Calculated properties

formula; symmetry; case; method; mean atomic volume [Å3/atom]
BC2N; No. 17; under an applied pressure of 6 GPa; PET-MAD-S 1.6+D3(BJ) (machine-learned potential); 5.7